Computed values

Formula  Space group  Functional  Result
SrCaAuSi₃  No. 69  r²SCAN  nearest neighbours (Si–Si) 2.35 Å; nearest neighbours (Au–Si) 2.40 Å; nearest neighbours (Sr–Si) 3.26 Å; nearest neighbours (Ca–Au) 3.29 Å
Ti₂I₃Cl₃  No. 38  r2SCAN+U+rVV10  nearest neighbours (Ti–Cl) 2.45 Å; nearest neighbours (Ti–I) 2.79 Å
Li2TeO3  P-1  r2SCAN+rVV10  nearest neighbours (Te–O) 1.86 Å; nearest neighbours (Li–O) 1.92 Å
Sc₂Mo₄Ni₃C₃  No. 15  r²SCAN  nearest neighbours (Mo–C) 2.03 Å; nearest neighbours (Sc–C) 2.36 Å; nearest neighbours (Mo–Ni) 2.61 Å
Ba₈As₅I  No. 82  r2SCAN+rVV10  nearest neighbours (Ba–As) 3.23 Å; nearest neighbours (Ba–I) 3.53 Å
La₄SnTe₂S  No. 74  r2SCAN+rVV10  nearest neighbours (La–S) 3.05 Å; nearest neighbours (La–Sn) 3.14 Å; nearest neighbours (La–Te) 3.22 Å
Ti3ZnN  P63/mmc  r²SCAN  nearest neighbours (Ti–N) 2.05 Å; nearest neighbours (Ti–Zn) 2.84 Å
MgSiO₃  No. 60  r²SCAN  nearest neighbours (Si–O) 1.59 Å; nearest neighbours (Mg–O) 2.01 Å